{"formula": "monoclinic CaMn4O6", "sg": "No. 4", "xc": "r²SCAN+U and HSE06", "highest polar longitudinal frequency [cm-1]": 715}
{"formula": "cubic Hg3Se2Cl2", "sg": "No. 199", "xc": "r²SCAN and r²SCAN+rVV10", "highest polar longitudinal frequency [cm-1]": 223}
{"formula": "cubic Eu2FeH6", "sg": "No. 225", "xc": "r²SCAN+U and HSE06", "highest polar longitudinal frequency [cm-1]": 1517}
{"formula": "tetragonal ordered CuGa0.5Al0.5Se2", "sg": "No. 82", "xc": "DFT (r2SCAN)", "highest polar longitudinal frequency [cm-1]": 366}
{"formula": "monoclinic AgIrS2", "sg": "No. 11", "xc": "DFT (r2SCAN)", "highest polar longitudinal frequency [cm-1]": 388}
{"formula": "LaAgOTe", "sg": "P4/nmm", "xc": "DFT (r2SCAN)", "highest polar longitudinal frequency [cm-1]": 498}
{"formula": "tetragonal PuOF", "sg": "No. 129", "xc": "r²SCAN and HSE06", "highest polar longitudinal frequency [cm-1]": 527}
{"formula": "BaIn2Te4", "sg": "I422", "xc": "r²SCAN and r²SCAN+rVV10", "highest polar longitudinal frequency [cm-1]": 181}
{"formula": "LiReO2F4", "sg": "P-421m", "xc": "r²SCAN and r²SCAN+rVV10", "remark": "has imaginary modes", "highest polar longitudinal frequency [cm-1]": 1064}
{"formula": "orthorhombic CsSmCdTe3", "sg": "No. 63", "xc": "r²SCAN and r²SCAN+rVV10", "highest polar longitudinal frequency [cm-1]": 170}
{"formula": "monoclinic Ba3ZnIrO6", "sg": "No. 15", "xc": "PBEsol+U", "highest polar longitudinal frequency [cm-1]": 613}
{"formula": "Zr2FePdSb2", "sg": "I-42d", "xc": "DFT (r2SCAN)", "highest polar longitudinal frequency [cm-1]": 288}
{"formula": "orthorhombic PdP2O6", "sg": "No. 53", "xc": "DFT (r2SCAN)", "highest polar longitudinal frequency [cm-1]": 1293}
{"formula": "orthorhombic La2FeSbO7", "sg": "No. 74", "xc": "r²SCAN+U and HSE06", "highest polar longitudinal frequency [cm-1]": 691}
{"formula": "monoclinic CaAl2SiO6", "sg": "No. 5", "xc": "DFT (r2SCAN)", "highest polar longitudinal frequency [cm-1]": 1074}
{"formula": "rhombohedral Ga3O3(AsO4)", "sg": "No. 160", "xc": "DFT (r2SCAN)", "highest polar longitudinal frequency [cm-1]": 1007}
{"formula": "rhombohedral BiMg2RhO6", "sg": "No. 146", "xc": "DFT (r2SCAN)", "highest polar longitudinal frequency [cm-1]": 583}
{"formula": "rhombohedral SrAl2As2", "sg": "No. 166", "xc": "r²SCAN and r²SCAN+rVV10", "highest polar longitudinal frequency [cm-1]": 322}
{"formula": "rhombohedral MgInGaO4", "sg": "No. 160", "xc": "DFT (r2SCAN)", "highest polar longitudinal frequency [cm-1]": 683}
{"formula": "CrVO4-type VPO4", "xc": "PBEsol+U", "highest polar longitudinal frequency [cm-1]": 1143}
{"formula": "keatite (SiO2)", "sg": "No. 96", "xc": "DFT (r2SCAN)", "highest polar longitudinal frequency [cm-1]": 1285}
{"formula": "defect chalcopyrite HgAl2Se4", "xc": "DFT (r2SCAN)", "highest polar longitudinal frequency [cm-1]": 392}
{"formula": "AgScZrSe4", "sg": "Imma", "xc": "r²SCAN and r²SCAN+rVV10", "highest polar longitudinal frequency [cm-1]": 288}
{"formula": "orthorhombic BiMnS2Cl", "sg": "No. 62", "xc": "r²SCAN and PBEsol+U", "highest polar longitudinal frequency [cm-1]": 319}